Simulation summary

When the (321) surface of Ca8Pd7Ag in Pm-3m is calculated with PBEsol, the γ$_{surf}$ is 0.8 J/m^2.

When the (110) face of monoclinic ordered CsHg$_{0.75}$Zn$_{0.25}$InTe$_3$ in C2/c is calculated with r2SCAN, the γ$_{surf}$ is 0.2 J/m^2.

We ran r2SCAN on the (11$\bar{2}$1) face of hexagonal Ti$_3$N in P6$_3$22 and found that its γ$_{surf}$ is 2.3 J/m^2.

We ran r2SCAN+rVV10 on the (10$\bar{1}$1) face of trigonal Pd$_2$Hg in P$\bar{3}$m1 and found that its γ$_{surf}$ is 1.3 J/m^2.

When the (10$\bar{1}$) face of monoclinic PbS$_3$ in P2$_1$/m is calculated with r2SCAN+rVV10, the γ$_{surf}$ is 0.3 J/m^2.

We ran r2SCAN on the (010) face of orthorhombic V$_3$CAs in Cmcm and found that its γ$_{surf}$ is 1.7 J/m^2.

When the (100) surface of Zr3TaN4 in Pm-3m is calculated with r2SCAN, the γ$_{surf}$ is 1.6 J/m^2.

When the (110) face of orthorhombic Be$_4$AlPSe$_4$ in Cmc2$_1$ is calculated with r2SCAN, the γ$_{surf}$ is 0.4 J/m^2.

When the (101) face of tetragonal CdCr$_2$Te$_3$ in I$\bar{4}$m2 is calculated with r2SCAN+rVV10, the γ$_{surf}$ is 0.4 J/m^2.

We ran r2SCAN on the (211) face of cubic Rh$_3$In$_3$Ge$_4$ in Im$\bar{3}$m and found that its γ$_{surf}$ is 1.1 J/m^2.

We ran r2SCAN+U on the (111) face of tetragonal MgNiO$_2$ in P4$_2$/mmc and found that its γ$_{surf}$ is 3.1 J/m^2.

When the (0001) surface of Na3Mn6Ga2As6Te2 in P-3m1 is calculated with r2SCAN, the γ$_{surf}$ is 0.3 J/m^2.

We ran r2SCAN on the (111) face of tetragonal CsAgF$_2$ in P4/mmm (remark: perhaps lowered by a distortion) and found that its γ$_{surf}$ is 0.3 J/m^2.

We ran r2SCAN on the (201) face of monoclinic ordered Ge$_{0.5}$Si$_{0.5}$ in P2$_1$ and found that its γ$_{surf}$ is 1.3 J/m^2.

When the (10$\bar{1}$) face of monoclinic ordered FeSe$_{1.5}$S$_{0.5}$ in P2$_1$ (no spin) is calculated with r2SCAN+rVV10, the γ$_{surf}$ is 1.5 J/m^2.

We ran r2SCAN+rVV10 on the (10-10) surface of Ba3CaTe2S3 in P63/m and found that its γ$_{surf}$ is 0.4 J/m^2.